Simulation summary

[r2SCAN+rVV10] NO adsorbed on hydroxylated wurtzite ZnO(0001) with 5.6 bridging OH per nm², not dissociated, surface concentration 0.92E14 cm-2 (remark: a self-trapped state could be lower; the gap nearly closes, so it's sensitive to the cell and method; the slab has an unscreened polarization field; a bond of the surface opens): shortest N(adsorbate)-Zn(surface) bond length = 2.15 Å, shortest N(adsorbate)-O(surface) bond length = 1.29 Å, maximum change in N–O bond length upon adsorption = 0.064 Å